With PBE+D3(BJ), we obtain for 2H-SnS2 in P-3m1 (+1.6% biaxial strain in the (0001) plane, other dimensions held) an energy relative to the unstrained cell of 5.035 meV/atom and a mean in-plane stress, positive in tension of 2.357 GPa. Calculations on perovskite KTaO3 (-4.5% uniaxial strain along [001]) with PET-OMAD-S (machine-learned potential) yield an energy relative to the unstrained cell of 39.02 meV/atom and a uniaxial stress, positive in tension of -23.67 GPa. Calculations on GaBP2 in R3m (+5.4% shear strain between [0001] and [1-100]) with PET-OMAD-S (machine-learned potential) yield an energy relative to the unstrained cell of 7.854 meV/atom and a shear stress of 3.051 GPa. Calculations on ScInN2 in R-3m (+2.4% biaxial strain in the (10-10) plane, other dimensions held) with PBEsol yield an energy relative to the unstrained cell of 18.68 meV/atom and a mean in-plane stress, positive in tension of 10.04 GPa. Calculations on zinc blende InP (-0.75% biaxial strain in the (001) plane) with PBEsol yield an energy relative to the unstrained cell of 0.820 meV/atom and a mean in-plane stress, positive in tension of -0.680 GPa. Calculations on K2Te in Fm-3m (+2% uniaxial strain along [001], other dimensions held) with WC yield an energy relative to the unstrained cell of 1.471 meV/atom and a uniaxial stress, positive in tension of 0.488 GPa. With SevenNet-l3i5 (machine-learned potential), we obtain for YScAlN3 in P3m1 (-1% biaxial strain in the (0001) plane) an energy relative to the unstrained cell of 2.808 meV/atom and a mean in-plane stress, positive in tension of -3.941 GPa. With r2SCAN, we obtain for LaAuGe in P63mc (-1.5% biaxial strain in the (0001) plane) an energy relative to the unstrained cell of 5.123 meV/atom and a mean in-plane stress, positive in tension of -2.348 GPa. Calculations on graphite (C) in P63/mmc (+2.4% biaxial strain in the (0001) plane, other dimensions held) with LDA yield an energy relative to the unstrained cell of 37.81 meV/atom and a mean in-plane stress, positive in tension of 28.01 GPa. Calculations on fcc Ag (+0.75% biaxial strain in the (001) plane) with revPBE (remark: doubtful: the k-mesh, or the interpolation on it, may be too coarse) yield an energy relative to the unstrained cell of 0.244 meV/atom and a mean in-plane stress, positive in tension of 0.262 GPa. Calculations on wurtzite ZnS (+2.4% uniaxial strain along [0001]) with PBE yield an energy relative to the unstrained cell of 4.142 meV/atom and a uniaxial stress, positive in tension of 2.800 GPa. With PET-OMat-S (machine-learned potential), we obtain for MgZnO2 in P-6m2 (-2% uniaxial strain along [1-100]) an energy relative to the unstrained cell of 1.389 meV/atom and a uniaxial stress, positive in tension of -1.891 GPa. With SevenNet-l3i5 (machine-learned potential), we obtain for D022 TiAl3 (+1.5% biaxial strain in the (001) plane) an energy relative to the unstrained cell of 4.450 meV/atom and a mean in-plane stress, positive in tension of 2.937 GPa. Calculations on delafossite CuAlO2 in R-3m (-3% biaxial strain in the (0001) plane, other dimensions held) with LDA yield an energy relative to the unstrained cell of 23.09 meV/atom and a mean in-plane stress, positive in tension of -13.75 GPa. With r2SCAN, we obtain for AlBNAs in R3m (+0.8% biaxial strain in the (10-10) plane) an energy relative to the unstrained cell of 1.824 meV/atom and a mean in-plane stress, positive in tension of 3.011 GPa. With vdW-DF-C09, we obtain for HfSiC2 in P-4m2 (+1.5% biaxial strain in the (001) plane) an energy relative to the unstrained cell of 4.611 meV/atom and a mean in-plane stress, positive in tension of 3.494 GPa.